Within DFT (r2SCAN), a neutral N vacancy defect (site 3 of 6) in ZrTi₄NbN₆ in #156 (48 atoms per supercell) (remark: doubtful: the cells may differ in a second way, such as a distortion that only some of them made, so their differences needn't come from the stated change) is found to have a largest atomic shift in the host crystal of 0.125 angstrom.